Computed values

Calculations on LaMn3Ge2 (P63/mmc) with r2SCAN yield an interband ε_2 at 3 eV of 11 and an interband ε_2 at 5 eV of 10. With r2SCAN, we obtain for orthorhombic MgZn₅ (Cmmm) a mean Mg Bader volume of 5.8 Å3 and a mean Zn Bader volume of 17.0 Å3. Calculations on cubic K₂PtPaO₆ (Fm3̄m) with r2SCAN yield a real part of the dielectric constant at a wavelength of 633 nm of 3.8 and an ε_2 at 633 nm of 0.29. Calculations on tetragonal MnFeZn₂ (I4/mmm) with r2SCAN yield a calculated E_gap of 0.0 eV.